DFT results

| crystal | case | theory | remark | result |
|---|---|---|---|---|
| clean (100)-oriented TiN surface | tricarbonyl(trimethylenemethane)ruthenium adsorbed on a full inhibitor layer of iodoethane (bound by EtI → C2H5* + I*; 1.7 per nm²), 1.78 nm² cell | transition-state theory on r2SCAN+rVV10 | not checked against measurements; its electronic state is in doubt; with estimated vibrations | activation energy of non-dissociative desorption at 250 °C (Arrhenius) 1.42 eV; log10 of the prefactor of molecular desorption in s⁻¹ at 250 °C 19.3; log10 of the rate constant for non-dissociative desorption in s⁻¹ at 150 °C 2.5; log10 of the rate constant for non-dissociative desorption in s⁻¹ at 250 °C 5.7; log10 of the rate constant for non-dissociative desorption in s⁻¹ at 350 °C 7.9 |
| β-Si3N4(0001) with 6.0 OH and 6.0 NH per nm², carrying the product of O-H* + Mo(C6H6)2 → O-Mo(C6H6)(C6H6·H)* | reaction Mo(C6H6)(C6H6·H)* + H2 → MoH(C6H6)* + C6H6·H2, 1.50 nm² cell | ωB97M-V//r2SCAN+rVV10 | not checked against measurements; the slab has a lower form | reaction energy with the products still adsorbed, referenced to the separated reactants 0.58 eV; overall reaction energy, separated reactants to separated products 0.75 eV; energy required to desorb the gaseous product 0.17 eV |
| amorphous SiO2 with 4.1 OH per nm², carrying the product of O-H* + CoCp2 → O-Co(C5H5)* + CpH | reaction Co(C5H5)* + H2 → CoH(C5H5)* + H* (with that H on an atom that held the fragment), 1.45 nm² cell, gas at 10 Pa | transition-state theory on r2SCAN+rVV10 | not checked against measurements; a spin crossing wasn't calculated; an unconfirmed saddle; one patch of a glass that a learned potential made; the precursor's own reaction is doubtful; the product can fall back, so it assumes a further step that takes 1 s; the slab has a lower form; with estimated vibrations | log10 of the net turnover frequency in s⁻¹ at 150 °C, neglecting competing reactions -17.2; log10 of the net turnover frequency in s⁻¹ at 250 °C, neglecting competing reactions -16.3; log10 of the net turnover frequency in s⁻¹ at 350 °C, neglecting competing reactions -15.7; log10 of the net turnover frequency in s⁻¹ at 450 °C, neglecting competing reactions -15.4 |
| rutile SnO₂(110) bearing 4.7 on-top (terminal) OH and 4.7 bridging OH per square nanometre | reaction O-[C3H9Si]* + HfCl4 → O-HfCl3* + [C3H9Si]Cl at a full inhibitor layer of (dimethylamino)trimethylsilane (bound by SiMe3(NMe2) + H* → SiC3H9* + C2H7N; 2.3 per nm²), 1.29 nm² cell | HSE06-D3(BJ)//r2SCAN+rVV10 | not checked against measurements; sensitive to the slab's thickness; the top may be a constrained point on the way into the layer | apparent activation energy relative to the separated reactants 0.87 eV |
| bare Cu(111) | reaction TiBr4 → TiBr3* + Br* at a full inhibitor layer of aniline (bound by aniline → C6H6N* + ½ H2; 5.4 per nm²), 1.48 nm² cell, gas at 10 Pa | transition-state theory on r2SCAN+rVV10 | not checked against measurements; a surface atom is drawn up, over an unknown barrier; from a constrained structure, not a true saddle; includes a rearrangement of the surface; the inhibitors move aside, over an unknown barrier; the top may be a constrained point on the way into the layer; the top of the way in, as none of the reaction's own was located; with estimated vibrations | log10 of the backward rate constant (s⁻¹) at 400 °C -2.0 |
| clean Pt(111) surface | reaction MoCl5 → MoCl4* + Cl* at a full inhibitor layer of butylphosphonic acid (bound by BuPO3H2 → PC4H10O3* + ½ H2; 4.8 per nm²), 1.67 nm² cell, gas at 10 Pa | transition-state theory on r2SCAN+rVV10 | not checked against measurements; from a constrained structure, not a true saddle; the inhibitors move aside, over an unknown barrier; the top may be a constrained point on the way into the layer; with estimated vibrations | base-10 logarithm of the Arrhenius A factor for reaction from the adsorbed precursor state in s⁻¹ at 400 °C 13.6; log10 k_fwd (k_fwd in s⁻¹, adsorbed reactant) at 400 °C -4.4 |
| aminated monoclinic HfO2(001), with 3.8 bridging NH2 and 3.8 bridging OH per nm² | Mo(CO)6 adsorbed, 1.06 nm² cell, gas at 10 Pa | transition-state theory on r2SCAN+rVV10 | not checked against measurements; the slab has a lower form | log10 of the equilibrium fractional coverage by the intact molecule at 250 °C, ignoring reactions -7.7 |
| disordered RuO₂ layer on Ru(0001), with 3.8 OH per nm² (a model of ruthenium's native oxide) | MoCl5 adsorbed on a full inhibitor layer of acetylacetone (enol) (bound by Hacac + OH* → C5H7O2* + H2O; 2.5 per nm²), less one molecule per cell,, 1.57 nm² cell | r2SCAN+rVV10 | not checked against measurements; includes a rearrangement of the surface; one patch of a glass that a learned potential made | molecular ΔE_ads (negative for binding) -2.18 eV |
| amorphous InGaZnO4 with 6.9 OH per nm² | reaction O-H* + Ru(EtCp)2 → O-Ru(EtCp)* + EtCpH (Ru(EtCp)2 = bis(ethylcyclopentadienyl)ruthenium) at a full inhibitor layer of aniline (bound by aniline + OH* → C6H6N* + H2O; 4.3 per nm²), 1.16 nm² cell | r2SCAN+rVV10 | not checked against measurements; a higher saddle may lie on the way; one patch of a glass that a learned potential made; the slab has a lower form | apparent activation energy relative to the separated reactants 3.15 eV; E_TS − E_IS, with the adsorbed state as initial state (IS) 3.92 eV; inhibitor-induced shift in transition-state energy (inhibited minus uninhibited surface, each at its best site) 2.53 eV |
| Si₀.₅Ge₀.₅(100) with OH on the Si end and H on the Ge end of each dimer, placed on alternate sides of the row | reaction Ge-H* + Ru(EtCp)2 → Ge-Ru(EtCp)* + EtCpH (Ru(EtCp)2 = bis(ethylcyclopentadienyl)ruthenium), 1.22 nm² cell | r2SCAN+rVV10 | one random arrangement of the alloy | r(Ru–Ge) for the bond formed, product structure 2.48 Å |
| bare Ge(100) slab with buckled Ge–Ge dimers in p(2×2) periodicity | Si3H8 adsorbed, 1.28 nm² cell | HSE06-D3(BJ)//r2SCAN+rVV10 | not checked against measurements | molecular ΔE_ads (negative for binding) -1.10 eV |
| clean CoSi₂(111) terminated by a Si-Co-Si trilayer | reaction aniline → NHPh* + H* (by N-H scission), 1.10 nm² cell | RPBE//r2SCAN+rVV10 | not checked against measurements | reaction energy with the products still adsorbed and the surface annealed, referenced to the separated reactants -0.35 eV |
| bare Ru(0001) | reaction [C4H9S]* + TiI4 → I* + [C4H9S]TiI3 at a full inhibitor layer of butanethiol (bound by BuSH → C4H9S* + ½ H2; 5.7 per nm²), less one molecule per cell,, 1.57 nm² cell | rev-vdW-DF2//r2SCAN+rVV10 | not checked against measurements; from a constrained structure, not a true saddle; the products lie above the transition state; the top may be a constrained point on the way into the layer | apparent activation energy relative to the separated reactants 0.25 eV |
| bare C54-TiSi2(001) | reaction C4H9S* + H2O → BuSH + OH* at a full inhibitor layer of butanethiol (bound by BuSH → C4H9S* + H*; 5.1 per nm²), 1.57 nm² cell, gas at 10 Pa | transition-state theory on optB88-vdW//r2SCAN+rVV10 | r2SCAN+rVV10 missed its lab check on layers' densities and losses; a higher saddle may lie on the way; the slab has a lower form | k_B T² d ln k/dT for the reaction from the adsorbed state at 250 °C 0.31 eV; log10 k_fwd (k_fwd in s⁻¹, adsorbed reactant) at 250 °C 8.2; log10 of the backward rate constant (s⁻¹) at 250 °C 9.8; log10 γ (γ = reaction probability per collision) at 250 °C -5.8 |
| bare Ru(0001) vs. amorphous HfO₂ at an F density of 6.7 nm⁻² | initial uptake of tricarbonyl(trimethylenemethane)ruthenium with no inhibitor, precursor at 10 Pa | transition-state theory on r2SCAN+rVV10 (no better than guessing on published processes) | this method missed its lab check on sticking probabilities; first steps on ideal surfaces, not a film's selectivity; one patch of a glass that a learned potential made; the slab has a lower form; this approach missed its lab check on selectivity; uptake on Ru(0001) may be too high | base-10 logarithm of the ratio of the uptake rate on Ru(0001) to that on fluorinated HfO₂ at 150 °C 13.5; base-10 logarithm of the ratio of the uptake rate on Ru(0001) to that on fluorinated HfO₂ at 250 °C 11.9; base-10 logarithm of the ratio of the uptake rate on Ru(0001) to that on fluorinated HfO₂ at 350 °C 10.8 |
| W(110) + (2×1)-O(3-fold hollow) at θ = 1/2 | reaction [C6H6N]* + Hf(NMe2)4 → NMe2* + [C6H6N]Hf(NMe2)3 (Hf(NMe2)4 = tetrakis(dimethylamido)hafnium) at a full inhibitor layer of aniline (bound by aniline → C6H6N* + ½ H2; 3.5 per nm²), less one molecule per cell,, 1.70 nm² cell | r2SCAN+rVV10 | not checked against measurements; from a constrained structure, not a true saddle | apparent activation energy relative to the separated reactants 0.80 eV; E_TS − E_IS, with the adsorbed state as initial state (IS) 1.94 eV |